Simulation summary

At the rVV10 level, TeOBr2I2 (C2/m) shows a lowest optical-branch frequency at the BZ center (negative for an imaginary mode) of -290.8 cm^-1.

According to DFT (r2SCAN), Cs2LiAgThO4 (Cm) (on the lattice of Rb2LiAgThO4) has a lowest optical-branch frequency at the BZ center (negative for an imaginary mode) of 56.67 cm^-1.

According to MACE-MPA-0 (machine-learned potential), BaH4O2BrCl (Cm) has a lowest optical-branch frequency at the BZ center (negative for an imaginary mode) of 44.33 cm^-1.

At the DFT (r2SCAN) level, fergusonite LaNbO4 (C2/c) shows a lowest optical-branch frequency at the BZ center (negative for an imaginary mode) of 94.33 cm^-1, an average high-frequency dielectric constant of 4.420 and a long-wavelength index of refraction (isotropic average) of 2.102. When LaNbO4 (C2/c) is measured, the refractive index is 2.187 (fergusonite, single crystal, greatest principal value).

According to hybrid DFT (HSE06), Nb1 Pt1 (#51) (+1.6% uniaxial strain parallel to [001]) has a lowest optical-branch frequency at the BZ center (negative for an imaginary mode) of 79.68 cm^-1.

At the DFT (PBEsol) level, Ag1 Cl5 K4 (#166) shows a lowest optical-branch frequency at the BZ center (negative for an imaginary mode) of 39.75 cm^-1, an average high-frequency dielectric constant of 2.762, a long-wavelength index of refraction (isotropic average) of 1.662 and a birefringence (ne − no) of -0.062.

According to DFT (PBEsol), Cd4S3Te (Cm) (-1% uniaxial strain along [100]) has a lowest optical-branch frequency at the BZ center (negative for an imaginary mode) of 28.93 cm^-1.

According to DFT (r2SCAN), Zn5Cu4 (I4/mmm) (at 16 GPa) has a lowest optical-branch frequency at the BZ center (negative for an imaginary mode) of 128.2 cm^-1.

According to DFT (r2SCAN), Cu1 Pt1 Sr1 Zn1 (#160) (+1.6% uniaxial strain parallel to [1-100]) has a lowest optical-branch frequency at the BZ center (negative for an imaginary mode) of 66.29 cm^-1.

According to hybrid DFT (HSE06), H5 Ir1 Sr2 (#107) has a lowest optical-branch frequency at the BZ center (negative for an imaginary mode) of 112.5 cm^-1.

According to DFT (PBEsol), Mo2 O6 Ti1 V1 (#146) (remark: doubtful: it relaxed to a cell whose proportions differ from the given one's by over 8%) has a lowest optical-branch frequency at the BZ center (negative for an imaginary mode) of 90.92 cm^-1.

According to DFT (PBEsol), In1 O3 P1 Sr3 (#194) has a lowest optical-branch frequency at the BZ center (negative for an imaginary mode) of -203.5 cm^-1.

At the DFT (PBEsol) level, NaInO2 (sodium indate) (#194) (at the lattice parameters of NaYO2) shows a lowest optical-branch frequency at the BZ center (negative for an imaginary mode) of 26.73 cm^-1, an average high-frequency dielectric constant of 4.226 and a long-wavelength index of refraction (isotropic average) of 2.056.

At the CHGNet 0.3.0 (machine-learned potential) level, Ag7 Ir1 (#225) (+3% biaxial strain parallel to (001)) shows a lowest optical-branch frequency at the BZ center (negative for an imaginary mode) of 46.10 cm^-1.

At the PET-MAD-S 1.6 (machine-learned potential) level, O1 Se4 Sr5 (#139) (1 GPa) shows a lowest optical-branch frequency at the BZ center (negative for an imaginary mode) of -121.6 cm^-1.

According to DFT (r2SCAN), Cs2 I4 In1 Li1 (#10) has a lowest optical-branch frequency at the BZ center (negative for an imaginary mode) of -112.6 cm^-1, an average high-frequency dielectric constant of 3.525 and a long-wavelength index of refraction (isotropic average) of 1.878.

At the PET-MAD-S 1.6 (machine-learned potential) level, CaAgCuSi2 (I-4m2) (at 6 GPa) shows a lowest optical-branch frequency at the BZ center (negative for an imaginary mode) of 114.5 cm^-1.

At the MACE-MPA-0 (machine-learned potential) level, TiMo3C2P2 (P3m1) shows a lowest optical-branch frequency at the BZ center (negative for an imaginary mode) of 97.10 cm^-1.

At the hybrid DFT (HSE06) level, Cl2 Cs1 I1 Li2 (#11) shows a lowest optical-branch frequency at the BZ center (negative for an imaginary mode) of 22.80 cm^-1.

At the DFT (PBEsol) level, Ag1 As1 Cl6 Cs1 (#5) (+0.5% uniaxial strain parallel to [001]) shows a lowest optical-branch frequency at the BZ center (negative for an imaginary mode) of 25.98 cm^-1.

At the SevenNet-l3i5 (machine-learned potential) level, Al2 Ge1 S1 (#122) (-1% biaxial strain parallel to (110)) shows a lowest optical-branch frequency at the BZ center (negative for an imaginary mode) of 84.62 cm^-1.

At the DFT (r2SCAN) level, Bi2 S6 Sb1 Sc1 (#1) shows a lowest optical-branch frequency at the BZ center (negative for an imaginary mode) of 36.62 cm^-1, an average high-frequency dielectric constant of 8.996 and a long-wavelength index of refraction (isotropic average) of 2.999.

According to SevenNet-0 (machine-learned potential), Au1 In3 Pd2 (#164) has a lowest optical-branch frequency at the BZ center (negative for an imaginary mode) of 32.75 cm^-1.

At the PET-OMat-S (machine-learned potential) level, FeSi2 (P4/mmm) (-2.4% biaxial strain in the (001) plane, other dimensions held) shows a lowest optical-branch frequency at the BZ center (negative for an imaginary mode) of 226.2 cm^-1.

According to rVV10, AuO2F6 (P-1) (at 1 GPa) has a lowest optical-branch frequency at the BZ center (negative for an imaginary mode) of 98.73 cm^-1.

According to PET-OMat-S (machine-learned potential), Cd4SeTe3 (Pm) has a lowest optical-branch frequency at the BZ center (negative for an imaginary mode) of 28.73 cm^-1.

According to hybrid DFT (HSE06), LuInV2O8 (I-4m2) has a lowest optical-branch frequency at the BZ center (negative for an imaginary mode) of 56.82 cm^-1.

According to DFT (r2SCAN), MgSc2GeO6 (P-3m1) (-0.8% biaxial strain in the (0001) plane) has a lowest optical-branch frequency at the BZ center (negative for an imaginary mode) of 37.05 cm^-1.

According to hybrid DFT (HSE06), CdZn3Se2Te2 (Pm) (-3.6% biaxial strain in the (010) plane, other dimensions held) has a lowest optical-branch frequency at the BZ center (negative for an imaginary mode) of 35.50 cm^-1.

At the DFT (r2SCAN) level, Ba1 Mo2 O8 Sr1 (#6) (+0.8% biaxial strain parallel to (100)) shows a lowest optical-branch frequency at the BZ center (negative for an imaginary mode) of 44.61 cm^-1.

At the PET-MAD-S 1.6 (machine-learned potential) level, Mg1 Zr3 (#139) shows a lowest optical-branch frequency at the BZ center (negative for an imaginary mode) of 83.42 cm^-1.

According to DFT (r2SCAN), Cr3Si (Pm-3n) (-2.4% biaxial strain in the (001) plane) has a lowest optical-branch frequency at the BZ center (negative for an imaginary mode) of 227.6 cm^-1.